DFT results

Crystal, Symmetry, System, Functional, Cell volume per atom [Å^3/atom]
C2 Ge1 Si1, "R3m, no. 160", -, r2SCAN, 11.6
Br1 Cs3 F2, "P3̄m1, no. 164", -, PBEsol, 31.8
SrLiBi, I41md, -, HISS, 30.4
RbMgAsBrCl5, P1, -, PET-OMat-S (machine-learned potential), 31.8
YAu2As2, P-3m1, -, LAK, 22.6
P3 Sb1 Sn2 Zn2, "C2, no. 5", -, PBEsol+D3(BJ), 23.4
TiTaNbIr intermetallic, "F4̄3m, no. 216", (001) plane strained biaxially by -1.5%, PBEsol, 15.6
ZrTi₂SnS₈ (zirconium titanium tin sulfide), "P2/m, no. 10", (001) plane strained biaxially by -0.75%, r2SCAN+D3(BJ), 20.9